DFT results

DFT-PBEsol predicts that MoB (I41/amd) (under an applied pressure of 6 GPa) has a D(E) averaged from about 0.2 eV below to about 0.2 eV above EF of 0.318 states/eV per atom.
OFR2 predicts that TaB2 (R-3m) has a D(E) averaged from about 0.2 eV below to about 0.2 eV above EF of 0.107 states/eV per atom.
N12 gives C9H4Cl3IO (P-1) (at 6 GPa) a harmonic mean of the directional hole effective masses of 2.131 mₑ.
DFT-r2SCAN predicts that CsTl4H5 (R-3m) has an average volume per atom of 20 Å³ per atom.
HSEsol gives BiVCl6 (R-3) (+2% uniaxial strain along [0001]) a total magnetic moment per atom of 0.2 μB/atom.
DFT-r2SCAN predicts that VBaAsO6 (P312) has an average volume per atom of 14 Å³ per atom.
MACE-MPA-0 (machine-learned potential) gives In3CuCo4 (P3m1) a B0 of 94 GPa.
r2SCAN+rVV10 gives Ag2NiCo (P-6m2) an average volume per atom of 14 Å³ per atom.
HSE06+D3(BJ) gives C16H16N2S4 (P-1) a calculated bandgap of 2.9 eV.
mTASK gives HgPbSe2 (P3m1) a harmonic mean of the directional hole effective masses of 0.903 mₑ.
DFT-r2SCAN gives Nb2BaO6 (Pmma) ((010)-plane biaxial strain: -0.8%) a cell length a of 10.42 angstrom, a unit-cell edge length b of 3.930 angstrom, a length of lattice vector c of 6.110 angstrom, a calculated density of 5.561 g/cm³, an average nearest-neighbour interatomic distance of 2.046 angstrom and a shortest Ba–neighbor distance in the first coordination shell of 2.780 angstrom. Measurements on unstrained Nb2BaO6 (orthorhombic) find a density of 5.44 g/cm³ (298 K).
DFT-r2SCAN gives CdNa2Cl4 (C2/m) a CBM effective mass of 0.43 mₑ.